DFT results

crystal; space group; system; method; result
InBiSb₂Te₆; Cm, monoclinic; +1% uniaxial strain along [010]; PBE+D3(BJ); "a-axis lattice constant 20.03 Å; unit-cell edge length b 4.353 Å; lattice constant c 7.361 Å; crystal density 6.964 g/cm3; mean NN distance 3.007 Å; shortest Sb–neighbor distance in the first coordination shell 2.940 Å"
ZnMgGe₂O₆; R3, rhombohedral; +1% biaxial strain in the (0001) plane; DFT (PBEsol); "a-axis lattice constant 5.019 Å; lattice constant c 13.74 Å; crystal density 5.499 g/cm3; mean NN distance 1.913 Å; shortest Zn–neighbor distance in the first coordination shell 1.998 Å; longest Zn bond length in the first coordination shell 1.998 Å"
AlCsSeTe; Fmmm, orthorhombic; -1.5% uniaxial strain along [010]; DFT (PBE); "a-axis lattice constant 6.998 Å; unit-cell edge length b 12.23 Å; lattice constant c 13.24 Å; crystal density 4.293 g/cm3; mean NN distance 2.773 Å; shortest Cs–neighbor distance in the first coordination shell 3.499 Å"
TiZrGeSi₃; C2, monoclinic; -3% biaxial strain in the (001) plane; DFT (PBE); "a-axis lattice constant 4.877 Å; unit-cell edge length b 8.340 Å; lattice constant c 5.084 Å; crystal density 5.407 g/cm3; mean NN distance 2.624 Å; shortest Ti–neighbor distance in the first coordination shell 2.650 Å"